At the DFT (r2SCAN) level, Lu4Zr3O12 [P-1] shows an ω$_{LO}$,max of 713 cm-1.
According to r²SCAN+U+SOC, SrNiTeO6 [P312] (remark: The holes are so heavy that they may hop rather than move in bands, which the calculation assumes) has an intrinsic Seebeck coefficient at 900 K of -427 uV/K.
At the r²SCAN+SOC level, free carriers (electrons) in AgBa$_2$O$_6$Sb [I4/m] (remark: The undoped crystal's own electrons and holes change the coefficient by 10 μV/K or more up to 10¹⁸ per cm³ at 600 K and up to 10¹⁹ at 900 K, and the second set's often at heavier doping and lower temperature too. Those values hang on the gap, and on giving electrons and holes the same relaxation time. r2SCAN usually makes a gap too narrow. HSE06 gives these bands a gap of 1.86 eV) shows a thermopower at 900 K for a doping level of 1e+18 cm⁻³ of -240 uV/K, a thermopower at 900 K for a doping level of 1e+19 cm⁻³ of -457 uV/K, a thermopower at 900 K for a doping level of 1e+20 cm⁻³ of -437 uV/K and a thermopower at 900 K for a doping level of 1e+21 cm⁻³ of -239 uV/K.
According to r²SCAN+SOC, C$_3$KN$_3$O$_4$ [C2/m] (remark: The undoped crystal's own electrons and holes change the coefficient by 10 μV/K or more up to 10¹⁸ per cm³ at 900 K, and the second set's often at heavier doping and lower temperature too. Those values hang on the gap, and on giving electrons and holes the same relaxation time. r2SCAN usually makes a gap too narrow. HSE06 gives these bands a gap of 1.61 eV) has an intrinsic Seebeck coefficient at 600 K of 128 uV/K and an intrinsic Seebeck coefficient at 900 K of 112 uV/K.
At the HSE06+SOC level, valence-band holes in Ba$_2$NO$_3$P [Pnma] shows a thermopower at 600 K for a doping level of 1e+18 cm⁻³ of 721 uV/K, a thermopower at 600 K for a doping level of 1e+19 cm⁻³ of 523 uV/K, a thermopower at 600 K for a doping level of 1e+20 cm⁻³ of 326 uV/K and a thermopower at 600 K for a doping level of 1e+21 cm⁻³ of 140 uV/K.
At the HSE06+SOC level, anti-Ruddlesden–Popper As$_2$Ca$_4$O [I4/mmm] shows an undoped a-axis Seebeck coefficient at 900 K of -518 uV/K and a thermopower S (undoped, c direction, 900 K) of 140 uV/K.
According to r²SCAN+SOC, valence-band holes in Al$_4$C$_4$Th [I4/m] (remark: The undoped crystal's own electrons and holes change the coefficient by 10 μV/K or more up to 10¹⁹ per cm³ at 300 K, up to 10²⁰ at 600 K and up to 10²⁰ at 900 K, and the second set's often at heavier doping and lower temperature too. Those values, of which some even have their sign reversed, hang on the gap, and on giving electrons and holes the same relaxation time. r2SCAN usually makes a gap too narrow. HSE06 gives these bands a gap of 0.35 eV) has a max. power factor/τ (T = 300 K) of 11 ×10¹⁰ W/(m K² s), a max. power factor/τ (T = 600 K) of 34 ×10¹⁰ W/(m K² s) and a max. power factor/τ (T = 900 K) of 56 ×10¹⁰ W/(m K² s).
At the DFT (r2SCAN) level, ordered In$_{0.5}$Ga$_{0.5}$AlO$_3$ [C2/c] (at a temperature of 600 K) shows a median mean free path Λ of thermal energy carriers of 17 nm, a median speed of heat-carrying phonons of 3.4 km s⁻¹ and a median lifetime of heat-carrying phonons of 4.6 ps.
According to DFT (r2SCAN), ClEuO$_3$Se [Pnma] (at a temperature of 300 K) has a κ$_L$ along a of 0.65 W/m-K, a LTC along the b-axis of 1.7 W/m-K and a κ$_L$,c of 1.2 W/m-K.
At the r²SCAN+U level, NiO$_4$PtZn [Imma] shows a V/N of 11 Å^3/atom.
According to r²SCAN+U, NiO$_4$Sb$_2$ [P4$_2$/mbc] (at a temperature of 600 K) has a frequency ω at which the normalized cumulative κ$_L$ of 100 nm grains reaches 50% of 55 cm-1 and a frequency ω at which the normalized cumulative κ$_L$ of 100 nm grains reaches 90% of 344 cm-1.
According to r²SCAN+U, ZnCoSnF6 [P312] (remark: has imaginary modes) has a min. phonon freq. (imag. as negative) of -29 cm-1, a highest phonon frequency ω$_{max}$ of 446 cm-1 and a highest Γ-point LO phonon wavenumber of 446 cm-1.